Calculated properties

## aqueous TiF3-OTi(OH)3 + HF reaction (Ti–O cleavage, TiO2 cluster model), with 3 extra explicit water molecules and 1 M etchant, route where the new group first attaches to the metal
LC-ωPBE-D3(BJ)/SMD//B3LYP-D4 results
remark: this method missed its lab check; includes the metal's uptake of water; the metal may hold too few waters; forms with a further bridge, which can be much lower, were left out
Gibbs energy of the reactant complex relative to the separated reactants (25 °C): -12.2 kJ/mol
Gibbs energy of the first transition state relative to the separated reactants (Ti-F forms and 2 H transfers, 25 °C): 14.4 kJ/mol
Gibbs energy of the intermediate relative to the separated reactants (with the bond whole and a new group other than water on the metal, 25 °C): -44.9 kJ/mol
Gibbs energy of the product complex relative to the separated reactants (25 °C): -33.9 kJ/mol

## a 6-atom Rh cluster on bare MgO(100), lowest form found, unreacted with the surface
HSE06+D3(BJ)//r2SCAN+rVV10 results
remark: the same calculation in r2SCAN+rVV10 missed its lab check; the program warned about an electronic state
binding energy per atom against isolated adatoms (positive if bound): 1.58 eV
binding energy per atom against free atoms (positive if bound): 3.05 eV
energy to split into adsorbed clusters of 4 and 2 atoms: 3.16 eV